Calculated properties

| formula | case | functional | remark | XPS chemical shift of P 2p3/2 vs. P bonded to 3 H in PH3(g) (adsorbate-free surface work function added) [eV] |
|---|---|---|---|---|
| pristine W(110) | P atom (bonded to 3 H, and to W of the surface) of intact adsorbed PH3, coverage 0.88 per nm² | RPBE ΔSCF on r2SCAN+rVV10 geometries | not checked against measurements; at best metastable, as a reacted form is lower | -1.72 |